Calculated properties

## Hf₆C₅O [C2/m]
r2SCAN results
shortest distance between two atoms: 2.248 Å